| crystal | space group | case | theory | remark | result |
|---|---|---|---|---|---|
| gaseous Pt(OH)(hfac) | - | name: (hexafluoroacetylacetonato)(hydroxo)platinum | ωB97X-D3(BJ) | - | zero-point energy 2.242 eV |
| V_S–H complex near the a-HfO2/1L-MoS2 interface | - | within 1L MoS2, 1.5 Å away from interface no. 1 | TASK | one site in one model; one charge is only metastable; the passivant doesn't stay bonded at the defect; its depth differs with its charge; the same calculation in HSE06 missed its lab check | transition level above valence band of monolayer MoS2 (-1/-2) 2.44 eV |
| HfO2, tetragonal, S.G. P42/nmc, cation sites 12.5% Al and 6.25% Mo | - | stress-free, Hf26Al4Mo2O64 SQS supercell, one configuration | r2SCAN meta-GGA | the same calculation in r2SCAN+rVV10 missed its lab check; the tetragonal cell is distorted, and is tetragonal only on average | energy relative to the polar Pca21 phase -36.8 meV per formula unit |
| C | Fd-3m | As on C's site next to Be on C's site, charge 0, spin 1/2, about C3v symmetry, nucleus: C with 4 C at 1.53 to 1.54 Å, 4.91 Å from the atom with the most spin, mean of 3 alike | r²SCAN on HSE06 geometries | - | net spin on the atom (in its Voronoi cell) 0.017 electrons |
| Ge diffusion along the coincidence interface of Ir(111) with O-terminated α-quartz SiO2(0001) | - | near-coincidence 13:4 cell, rotated through 13.9°, SiO2 layer under -0.4% and -0.4% in-plane strain | RPBE | the same calculation in r2SCAN missed its lab check; an idealized interface | energy of the substitutional Ge above the most stable state of Ge there 0.12 eV; energy of the pair of substitutional Ge and a vacancy on Ir sites above the most stable state of Ge there 0.00 eV |
| elemental ruthenium | P63/mmc, #194 | Be diffusing by the vacancy mechanism, on the Ru sublattice, in a pair with one Ru vacancy | r2SCAN meta-GGA | - | Bader charge of Be (at the transition state) 1.49 e; magnetic moment of Be (at the transition state) 0 μB; relaxation volume (at the transition state) -6.2 Å³; shortest Be-Ru distance (at the transition state) 2.34 Å |
| amorphous Ga-Zn oxide (Ga:Zn = 1:5) | - | Zn atom (bonded to 4 O at 1.93 to 1.99 Å), defect-free, quenched sample 3 | r²SCAN with semicore states | such values missed their lab check; a learned potential made the glass; the sign means little, as η is near 1 | quadrupole coupling C_Q of ⁶⁷Zn 14.7 MHz |
| wurtzite AlN with Mg on 25% of the cation sites and V on 12.5% of the cation sites | - | stress-free, one quasi-random Al30Mg12V6N48 cell, uniform polarization reversal through the layered hexagonal structure | DFT-LDA | the same calculation in r2SCAN+rVV10 missed its lab check; real films switch at far lower fields | intrinsic coercive field from the path's steepest slope (forward) 11.7 MV/cm; intrinsic coercive field from the path's steepest slope (backward) 11.8 MV/cm |
| pentatitanium trisilicide | P63/mcm, #193 | interstitial H diffusion, quantum tunneling not included, unspecified crystallographic direction | r²SCAN + harmonic transition-state theory | not checked against measurements | ratio of deuterium's diffusivity to hydrogen's (100 °C) 1.22; ratio of deuterium's diffusivity to hydrogen's (400 °C) 0.88; ratio of deuterium's diffusivity to hydrogen's (800 °C) 0.78 |
| molybdenum | Im-3m, #229 | S adatom on the (110) surface, unreconstructed vicinal (5 4 -1) surface, steps along [1-11], terrace width 11.5 Å, one S per 8.1 Å of step length, S at a step site, bound to 2 step-edge and 1 step-foot Mo atoms | DFT (PBEsol) | - | height above the unrelaxed step edge 0.27 Å; offset from the unrelaxed step edge towards the lower terrace 1.76 Å; shortest S-Mo distance 2.38 Å |
| a-InGaZnO (In:Ga:Zn = 2:1:1) | - | Ga atom (neighbours O at 1.88, 1.89, 1.99 and 2.23 Å; H at 1.64 Å; nearest metal Zn at 2.93 Å; 1.64 Å from the defect) at an O vacancy with one H 3.7 Å away (charge -1; as H on metal; the missing O was bonded to 1 In, 1 Ga and 1 Zn; the metals nearest to the vacant site are In at 2.2 Å, In at 2.6 Å, Ga at 3.3 Å, Zn at 3.6 Å and Ga at 3.8 Å) | r2SCAN meta-GGA | such values missed their lab check; a learned potential made the glass; it may ionize in a larger cell; metals trap two of the electrons, and in HSE06 such forms are almost never as stable as charge +1; includes a lasting rearrangement of the glass | quadrupole coupling C_Q of ⁷¹Ga -25.4 MHz; field-gradient asymmetry η 0.66 |
| diamond cubic Si | Fd-3m | Sn on Si's site next to interstitial Co, charge +1, spin 1, about C2v symmetry, nucleus: Co with 9 Si at 2.40 to 2.77 Å and 1 Sn at 2.85 Å, part of the defect and with the most spin | r²SCAN on HSE06 geometries | - | net spin on the atom (in its Voronoi cell) 1.643 electrons |
| a bilayer of α-In2Se3-type Al2Se3 (fourfold side down) on α-In2Se3-type Al2Se3 (fourfold side up) in AcBbA BaAcB stacking | - | sites lettered from the bottom, anions in capitals | r²SCAN+rVV10 | not checked against measurements | interlayer spacing between the facing atomic planes 3.375 Å; interlayer shear mode of rigid layers 12.7 cm-1; interlayer breathing mode of rigid layers 26.4 cm-1 |
| Si-N bond scission by aqueous H3PO4 in Si(OH)3-NHSi(NH2)3 (a model cluster for Si3N4) | - | with 3 extra explicit water molecules and 1 M etchant, via an associative route | ωB97M-V/SMD//B3LYP-D4 | this method missed its lab check; ωB97M-V's Si-N barriers are far below those from measured etch rates | Gibbs energy barrier at 25 °C (largest rise from the reactants or any minimum reached first) 51.2 kJ/mol; log10 of the Eyring rate per bond in s⁻¹ (25 °C, 1 mol/L of etchant) 3.8; log10 of the second-order Eyring rate constant per bond in L mol⁻¹ s⁻¹ (25 °C, dilute limit) 6.9 |
| near-interfacial nitrogen vacancy in the Si3N4/Si(111) system | - | interface 1, depth 1.2 Å into a-Si3N4, 3 silicon neighbors | HSE06 hybrid DFT | one site in one model; the defect moves or rebonds away from this site; this method missed its lab check | transition level above valence band of Si (+1/-1) 0.89 eV; transition level below conduction band of Si (+1/-1) 0.23 eV; transition level above valence band of amorphous Si3N4 (+1/-1) 2.38 eV; transition level below conduction band of amorphous Si3N4 (+1/-1) 2.07 eV |
| beryllium-doped HfO2 in the polar Pca2_1 phase, Be on 3.12% of cation sites with compensating V_O on 1.56% of O sites | - | uniform switching with polar-spacer interchange, (001) film, ε_biax = +2%, one quasirandom Hf31BeO63 cell | HSE06 on r²SCAN+rVV10 geometries | - | theoretical band gap (at the transition state) 5.57 eV |
| OH-terminated α-cristobalite SiO2(101) with 4.9 single Si-OH groups per nm² | - | band of the bend of OH bonded to C and Hf (the lower in wavenumber of 2 such; one mode per cell) at the reacting site after the step O-HfCl3* + glycol → O-HfCl2(OCH2CH2OH)* + HCl (earlier: HfCl4 binds at O-H and loses Cl as HCl), cell covering 1.6 square nanometres | DFT (PBEsol) | such values missed their lab check in r2SCAN+rVV10; another conformer than in r2SCAN+rVV10; the product may have lower forms; less sure, as it couples to atoms that were held | harmonic wavenumber 450 cm-1 |
| TiC | Fm-3m | Fe on Ti's site, rich limits set by the pure elements or spontaneous vacancies, ignoring other compounds | RPBE on r²SCAN geometries | not checked against measurements | solution energy (Ti-rich, Fe from bulk Fe) 2.18 eV; solution energy (C-rich, Fe from bulk Fe) 1.68 eV |
| a single Ni adatom on Ni(111) under 3% of biaxial compression | - | - | RPBE | - | distance to the nearest Ni atom (at the easiest hop's saddle) 2.27 Å; height above the clean surface's outermost atom (at the easiest hop's saddle) 1.82 Å; Bader charge (at the easiest hop's saddle) 0.11 e; magnitude of its Hirshfeld spin moment (at the easiest hop's saddle) 0.89 μB |
| an extra Ir atom in organosilicate glass (SiCOH) with one methyl group to each Si | - | charge +1, Fermi level at mid-gap, mean over cells' lowest sites | HSE06 on r²SCAN geometries | not checked against measurements; the glass is a bond-switching model | solution energy (against a free Ir atom) -2.15 eV |
| one adsorbed Al atom at a B-type step (triangular microfacet) of Al(111) with an alternating Al–Mg step edge | - | - | RPBE | the same calculation in r2SCAN+rVV10 missed its lab check on metal adatoms; the added element's arrangement is assumed | adsorption energy at the step's foot, from the free atom (negative if bound) -2.820 eV |
| La/N co-doped BaTiO3 perovskite (1 La replacing Ba and 1 N replacing O per 8 f.u.) | - | minimum-energy configuration among those sampled, fully optimized, Cm symmetry, a ≤ b ≤ c in pseudocubic notation | DFT (PBEsol) | not checked against measurements; the cell is polar, so this may be a frozen ferroelectric's response; includes local shifts around the defects | ionic polarization from formal charges 22.1 μC/cm² |
| (001)-oriented monoclinic HfO2 after surface hydroxylation (7.6 × 10¹⁴ OH/cm² in bridging sites) | - | B atom (bonded to 3 Cl, and to O of the surface) of intact adsorbed BCl3, adsorbed at an areal density of 0.95/nm² | HSE06 ΔSCF on r²SCAN+rVV10 geometries | its lab check passed, but had no case like this | core-level B 1s binding energy (from the vacuum level of the adsorbate-free surface, calibrated to one measured line) 197.94 eV |
| gas-phase silylation reaction TaF5 + Si2H6 → Ta(SiH3)F4 + SiH3F | - | - | ωB97X-D3(BJ) | - | reaction entropy at 298 K and 1 bar 15.6 J/(mol K) |
| pristine W(110) | - | C atom (in C4H10AlO; bonded to H, O and 2 C) of the adsorbed product of the step AlMe2(OiPr) → AlMe(OiPr)* + Me*, adsorbed at an areal density of 0.88/nm² | RPBE ΔSCF on r²SCAN+rVV10 geometries | its lab check passed, but had no case like this; the product may have lower forms | core-level C 1s binding energy (from the Fermi level, calibrated to one measured line) 286.25 eV |
| Ge(100)-2×1 fully covered by Cl-Ge-Ge-Cl dimers | - | recoil ejection of Ge from the surface, single MD trajectory, 10.42 eV outward normal recoil of Ge (4 Ge-Ge surface bonds, depth 3.28 Å below the top atom), cell area 1.28 nm², 0 K | r²SCAN molecular dynamics | - | kinetic energy of the Ge along the normal (at 9.99 fs) 9.19 eV; kinetic energy of the Ge along the normal (at 21.59 fs) 6.81 eV; kinetic energy of the Ge along the normal (at 34.85 fs) 5.20 eV; kinetic energy of the Ge along the normal (at 49.47 fs) 3.98 eV; kinetic energy of the Ge along the normal (at 65.48 fs) 3.26 eV; kinetic energy of the Ge along the normal (at 82.36 fs) 2.84 eV |
| gas-phase proton-transfer reaction MoF6 + CH3SH → Mo(CH3S)F5 + HF | - | - | ωB97M-V//ωB97X-D3(BJ) | this method missed its lab check on transition metals' reaction enthalpies | reaction enthalpy at 298 K 37.1 kJ/mol; Gibbs energy of reaction at 100 °C and 1 bar 40.1 kJ/mol; Gibbs energy of reaction at 200 °C and 1 bar 40.9 kJ/mol; Gibbs energy of reaction at 300 °C and 1 bar 41.6 kJ/mol; Gibbs energy of reaction at 400 °C and 1 bar 42.2 kJ/mol |
| monoclinic zirconium oxide | P21/c, #14 | (F_O–Al_Zr) defect complex, charge +1, spin 1/2, on the O site with 3 Zr at a mean 2.09 Å, about C1 symmetry, nucleus: O with 3 Zr at 2.13 to 2.24 Å and 1 O at 2.38 Å, with the most spin | r²SCAN on HSE06 geometries | a lower, rearranged state exists; in a test radical the isotropic part was over 25% off the all-electron value | isotropic ¹⁷O hyperfine coupling a -89.1 MHz; axial ¹⁷O hyperfine coupling b (A∥ = a + 2b) -99.8 MHz |
| amorphous In-Ga-Zn oxide (In:Ga:Zn = 5:1:3) | - | O atom (bonded to 2 In and 1 Ga at 1.87 to 2.16 Å), defect-free, quenched sample 6 | r²SCAN with semicore states | such values missed their lab check; a learned potential made the glass | quadrupole coupling C_Q of ¹⁷O 5.50 MHz |
| gaseous Cu(nacnac)(C2H4) | - | name: (N,N'-dimethyl-2,4-pentanediiminato)(ethylene)copper | G0W0@ωB97X-D3(BJ)//ωB97X-D3(BJ) | not checked against measurements | binding energy of occupied level 1 (counted from the highest, with levels of like energy grouped) 6.7 eV; binding energy of occupied level 2 (counted from the highest, with levels of like energy grouped) 7.9 eV; binding energy of occupied level 3 (counted from the highest, with levels of like energy grouped) 8.9 eV; binding energy of occupied level 4 (counted from the highest, with levels of like energy grouped) 8.9 eV; binding energy of occupied level 5 (counted from the highest, with levels of like energy grouped) 9.1 eV; binding energy of occupied level 6 (counted from the highest, with levels of like energy grouped) 9.4 eV |
| bare (10-10) face of AlN | - | Cl atom (in Cl4Ta; bonded to Ta, and to Al of the surface; one of 3 alike) of reacted TaCl5 (split into Cl4Ta (on Al and N) and Cl (on Al)), adsorbed at an areal density of 1.08/nm² | r²SCAN ΔSCF on r²SCAN+rVV10 geometries | not checked against measurements; other products may be lower | core-level Cl 2p3/2 binding-energy shift (relative to Cl bonded to Ta in gaseous TaCl5, a mean over 5 such atoms) -1.38 eV; initial-state part of the Cl 2p3/2 shift (relative to Cl bonded to Ta in gaseous TaCl5, a mean over 5 such atoms) -0.40 eV; final-state (screening) part of the Cl 2p3/2 shift (relative to Cl bonded to Ta in gaseous TaCl5, a mean over 5 such atoms) -0.98 eV |
| SiClF3 adsorbate on a tetragonal WSi2(112) slab with Si termination and a pre-existing F adlayer of 9.6 atoms nm⁻² | - | 1.24 nm² of surface per periodic cell | rev-vdW-DF2 | the surface itself rearranges; may include a further rebuilding of the surface | longest F-Si bond length within the adsorbate 1.59 Å; Si-Cl bond length within the adsorbate 2.01 Å |